First-principles data

| Compound | Space group | Functional | WGP extinction ratio at 248 nm [dB] | Wire-grid polarizer transmittance at 248 nm [%] |
|---|---|---|---|---|
| TlSe-type InGaTe2 | I4/mcm | Meep, on r2SCAN+rVV10 | 26.4 | 48 |